DFT results

vdW-DF2 gives a neutral In vacancy in YPd9In2 (P4/mmm) (24-atom cell) a density of states within about 0.4 eV of the Fermi level of 0.815 states/eV per atom. r2SCAN+SOC predicts that the point defect V_Mo (q = 0) (site 1 of 5) in monoclinic W-Mo-Pt compound WMo₈Pt₃ (P2/m, #10) (24-atom supercell) has a density of states within about 0.4 eV of the Fermi level of 0.850 states/eV per atom. r²SCAN gives the point defect V_Mg (q = 0) in tetragonal Mg-Ga-Al compound MgGa₂Al₂ (I4/mmm, #139) (45-atom supercell) a density of states within about 0.4 eV of the Fermi level of 0.266 states/eV per atom. GGA-PBEsol gives the point defect Cd_Pd (8-fold site) in tetragonal Pd-Cu-In compound Pd₄CuIn₃ (P4/mmm, #123) (on 1 of 16 sublattice sites) a density of states within about 0.4 eV of the Fermi level of 0.337 states/eV per atom. HLE17 predicts that a neutral Lu vacancy (8-fold site) in Lu5Si3 (P63/mcm) (32-atom cell) has a density of states within about 0.4 eV of the Fermi level of 0.360 states/eV per atom. r2SCAN-L predicts that orthorhombic PtSi (Pnma) has a density of states within about 0.4 eV of the Fermi level of 0.242 states/eV per atom. SG4 predicts that La3Ag3In (P-1) has a density of states within about 0.4 eV of the Fermi level of 1.101 states/eV per atom. SG4 gives Rb2KAs (Cmcm) a density of states within about 0.4 eV of the Fermi level of 0.819 states/eV per atom. HISS gives the point defect Si_Al in antiperovskite AlCSm₃ (on 1 of 8 sublattice sites) a density of states within about 0.4 eV of the Fermi level of 0.305 states/eV per atom, a spin polarisation near the Fermi level of -0.46 %, a net spin moment of the cell of 122.1 μB and a largest spin moment on one atom of 4.987 μB. HSE predicts that the point defect P_Se in rhombohedral Pd₃Se₂ (palladium selenide) (R3, #146) (on 1 of 14 sublattice sites) has a density of states within about 0.4 eV of the Fermi level of 0.311 states/eV per atom. r²SCAN predicts that Sn substituting for Al in Fe2CoAl4 (I4/mmm) (1 in 16) (remark: doubtful: the average over energy may be far from the value at the Fermi level itself, and can even change the other way) has a density of states within about 0.4 eV of the Fermi level of 0.564 states/eV per atom. r²SCAN predicts that SnSi7C2 (Cm) has a density of states within about 0.4 eV of the Fermi level of 0.043 states/eV per atom. GGA-PBEsol predicts that a neutral F vacancy in Cs2NaTiF6 (Fm-3m) (30-atom cell) has a density of states within about 0.4 eV of the Fermi level of 0.426 states/eV per atom, a spin polarisation near the Fermi level of 97.28 %, a net spin moment of the cell of 4 μB and a largest spin moment on one atom of 0.974 μB. LDA predicts that trigonal NbMoN (niobium molybdenum nitride) (P3m1, #156) has a density of states within about 0.4 eV of the Fermi level of 0.626 states/eV per atom. BEEF-vdW gives orthorhombic Pt-Ag compound Pt₅Ag₃ (Cmmm, #65) a density of states within about 0.4 eV of the Fermi level of 0.828 states/eV per atom. GAM predicts that tetragonal ZrWO₄ (zirconium tungsten oxide) (I4₁/amd, #141) has a density of states within about 0.4 eV of the Fermi level of 0.729 states/eV per atom.